{"compound": "4H-silicon carbide", "space_group": "P63mc", "system": "Mg_Si-F_C, 4H polytype, charge 0, spin 1/2, on the hexagonal site of C and the quasi-cubic site of Si, about C1 symmetry, nucleus: Si with 4 C at 1.86 to 1.89 Å, 2.93 Å from the atom with the most spin", "method": "r2SCAN on HSE06 geometries", "remark": "this charge is never the stable one; the isotropic part lacks core polarization", "isotropic hyperfine interaction with the ²⁹Si nucleus [MHz]": -23.2, "²⁹Si dipolar hyperfine coupling T (A∥ = a_iso + 2T) [MHz]": -1.96}